Simulation summary

Compound & Space group & Method & Remark & K0 [GPa] \\
\hline
IrRhZnSi & F-43m & PET-MAD-S 1.6 (machine-learned potential) & - & 227 \\
InBiS3 & Pnma & MACE-MPA-0 (machine-learned potential) & - & 20 \\
NbSiC & P4/nmm & DFT (PBEsol) & - & 202 \\
Sc3AlAsS3 & Immm & DFT (PBEsol) & - & 92 \\
ordered ScAgAl0.25In0.75 & Imm2 & DFT (PBEsol) & doubtful: it relaxed to a cell whose proportions differ from the given one's by over 8% & 86 \\
ScZrP2 & I41/amd & PET-OMAD-S (machine-learned potential) & - & 121 \\
Cu2RhAl3 & Cmmm & DFT (PBEsol) & - & 158 \\
Ac4N2TeSeI2 & Cm & PET-MAD-S 1.6 (machine-learned potential) & - & 33 \\
TiNbC & I41md & SevenNet-l3i5 (machine-learned potential) & - & 131 \\
ScCuSnS3 & P21/m & DFT (PBEsol) & - & 50 \\
ordered Hg0.5Zn0.5Se & Pmc21 & DFT-LDA & - & 63 \\
Al3As2Sb & Imm2 & DFT (PBEsol) & - & 65 \\
ordered Zr0.75Ti0.25AgIn & P-43m & DFT (PBEsol) & - & 102 \\
ordered Sc0.5In0.25Ga0.25N & P2/m & r2SCAN meta-GGA & - & 209 \\
Sc6YGaO12 & R-3 & SevenNet-l3i5+D3(BJ) (machine-learned potential) & - & 175 \\
MnAlSi & Pnma & DFT (PBEsol) & - & 186 \\